Computed values

Task: estimate the r2SCAN+rVV10 result for CsSmTiS₄ (space group P2₁/m).
Answer: electrons per atom (filled shells, Cs 5p) 6.0, band centre from the valence band top (filled shells, Cs 5p) -7.29 eV, electrons per atom (filled shells, Sm 5d) 1.8, electrons per atom (filled shells, Ti 3d) 2.7, electrons per atom (filled shells, S 3p) 4.7 and band centre from the valence band top (filled shells, S 3p) -1.64 eV

Task: estimate the r²SCAN result for AgZn3Ga (space group Cmcm).
Answer: electrons per atom (filled shells, Ag 4d) 9.8, band centre from the Fermi level (filled shells, Ag 4d) -5.55 eV, electrons per atom (filled shells, Zn 3d) 10, band centre from the Fermi level (filled shells, Zn 3d) -8.00 eV, electrons per atom (filled shells, Ga 4s) 1.5 and band centre from the Fermi level (filled shells, Ga 4s) -6.78 eV

Q: What does r²SCAN give for La₃Ir₇Zn₂ (space group R-3m)?
A: The electrons per atom (filled shells, La 5d) is 2.3, the band centre from the Fermi level (filled shells, La 5d) is -3.14 eV, the electrons per atom (filled shells, La 4f) is 0.2, the band centre from the Fermi level (filled shells, La 4f) is -2.09 eV, the electrons per atom (filled shells, Ir 5d) is 8.0 and the band centre from the Fermi level (filled shells, Ir 5d) is -2.82 eV.

Q: What does r2SCAN+rVV10 give for Ba₂MnTe₃ (space group Cmcm)?
A: The electrons per atom (filled shells, Te 5p) is 5.2 and the band centre from the valence band top (filled shells, Te 5p) is -1.38 eV.

Q: What does r²SCAN give for NbMn₄Al (space group F-43m)?
A: The electrons per atom (filled shells, Nb 4d) is 4.4, the band centre from the Fermi level (filled shells, Nb 4d) is -2.40 eV, the electrons per atom (filled shells, Mn 3d) is 5.9, the band centre from the Fermi level (filled shells, Mn 3d) is -2.37 eV, the electrons per atom (filled shells, Al 3p) is 2.6 and the band centre from the Fermi level (filled shells, Al 3p) is -3.50 eV.

Q: What does r²SCAN give for Zr2CuGa3 (space group Cm)?
A: The electrons per atom (filled shells, Ga 4p) is 2.4 and the band centre from the Fermi level (filled shells, Ga 4p) is -3.23 eV.

Task: estimate the r²SCAN result for CrPd₉Sn₂ (space group P4/mmm).
Answer: electrons per atom (filled shells, Sn 5p) 2.4 and band centre from the Fermi level (filled shells, Sn 5p) -4.36 eV

Q: What does r²SCAN give for Y₁₂Co₅Te (space group Immm)?
A: The electrons per atom (filled shells, Te 5p) is 4.6 and the band centre from the Fermi level (filled shells, Te 5p) is -4.37 eV.

Task: estimate the r²SCAN result for Zr₆Pb₂O (space group P4/mnc).
Answer: electrons per atom (filled shells, O 2p) 4.8 and band centre from the Fermi level (filled shells, O 2p) -6.95 eV

Q: What does r2SCAN+rVV10 give for Ba₅Cd₂As₄O₂ (space group C2/m)?
A: The electrons per atom (filled shells, Ba 5p) is 5.9, the band centre from the valence band top (filled shells, Ba 5p) is -13.11 eV, the electrons per atom (filled shells, Cd 4d) is 10, the band centre from the valence band top (filled shells, Cd 4d) is -9.04 eV, the electrons per atom (filled shells, As 4s) is 1.8 and the band centre from the valence band top (filled shells, As 4s) is -10.25 eV.

Q: What does r²SCAN give for NdRh₂Ge₂ (space group I4/mmm)?
A: The electrons per atom (filled shells, Ge 4p) is 2.8 and the band centre from the Fermi level (filled shells, Ge 4p) is -3.78 eV.

Task: estimate the r²SCAN result for Nb₂SbO₆ (space group C2/c).
Answer: electrons per atom (filled shells, Nb 4d) 2.6, band centre from the Fermi level (filled shells, Nb 4d) -6.14 eV, electrons per atom (filled shells, Sb 5s) 1.6, band centre from the Fermi level (filled shells, Sb 5s) -8.73 eV, electrons per atom (filled shells, Sb 5p) 1.5 and band centre from the Fermi level (filled shells, Sb 5p) -6.32 eV

Q: What does r²SCAN give for SrLaPt₈B₂ (space group P6/mmm)?
A: The electrons per atom (filled shells, La 5d) is 2.0, the band centre from the Fermi level (filled shells, La 5d) is -3.00 eV, the electrons per atom (filled shells, La 4f) is 0.2, the band centre from the Fermi level (filled shells, La 4f) is -1.96 eV, the electrons per atom (filled shells, Pt 5d) is 9.0 and the band centre from the Fermi level (filled shells, Pt 5d) is -3.43 eV.

Q: What does r²SCAN give for MoPd2Pt (space group I4/mmm)?
A: The electrons per atom (filled shells, Mo 4d) is 5.1, the band centre from the Fermi level (filled shells, Mo 4d) is -2.97 eV, the electrons per atom (filled shells, Pd 4d) is 9.2, the band centre from the Fermi level (filled shells, Pd 4d) is -3.51 eV, the electrons per atom (filled shells, Pt 5d) is 8.9 and the band centre from the Fermi level (filled shells, Pt 5d) is -3.79 eV.

Task: estimate the r²SCAN result for SrCu5In (space group I-4m2).
Answer: electrons per atom (filled shells, Cu 3d) 9.8, band centre from the Fermi level (filled shells, Cu 3d) -2.94 eV, electrons per atom (filled shells, In 5s) 1.4, band centre from the Fermi level (filled shells, In 5s) -6.30 eV, electrons per atom (filled shells, In 5p) 2.9 and band centre from the Fermi level (filled shells, In 5p) -3.25 eV

Task: estimate the r²SCAN result for Sc₂MgPd (space group P4/mmm).
Answer: electrons per atom (filled shells, Sc 3d) 1.9, band centre from the Fermi level (filled shells, Sc 3d) -1.66 eV, electrons per atom (filled shells, Pd 4d) 9.3 and band centre from the Fermi level (filled shells, Pd 4d) -3.72 eV